Calculated properties

Task: estimate the rev-vdW-DF2 result for the band of the C-C stretch of CH3 bonded to C (mixed with the C-C stretch of CH2 bonded to C and Si; one mode per cell) at the reacting site after the step O-H* + Si(nPr)Cl3 → O-Si(nPr)Cl2* + HCl on OH-terminated α-cristobalite SiO₂(101) with 4.9 single Si-OH groups per nm² (slab model with a cell area of 1.6 nm²) (remark: not checked against measurements; the product may have lower forms).
Answer: out-of-plane IR intensity per cell 0.1 km/mol

Task: estimate the rev-vdW-DF2//r2SCAN+rVV10 result for the reaction Hf(OH)3* + Cl* → Hf vacancy + HfCl(OH)3(g) at a top Hf atom (originally bonded to 4 O and 3 Cl) on Cl-terminated m-HfO₂(-111) (9.2 Cl nm⁻²) (in-plane supercell area: 1.31 nm2) (remark: not checked against measurements; a state may be metastable; includes the strain of a crowded layer; may include a rearrangement of the surface).
Answer: etch product desorption energy 3.02 eV